Simulation summary

[DD-r2SCANH] RhScZn₄ (F4̄3m), neutral rhodium monovacancy (VRh), 24-atom cell: calculated gap between filled and empty levels = 0.000 eV
[DFT-HSE06] AtLaNiO₆ (P312): calculated gap between filled and empty levels = 1.292 eV
[DFT-HSE06] As₃Ga₃In₅Sb₅ (Cm), neutral arsenic monovacancy (VAs) (site 3 of 3), 32-atom cell: calculated gap between filled and empty levels = 0.000 eV
[r2SCANh] Ge₂HfN₈Si₃ (C2/m), indium-on-silicon substitution (InSi) (6-fold site), 1 in 6: calculated gap between filled and empty levels = 0.000 eV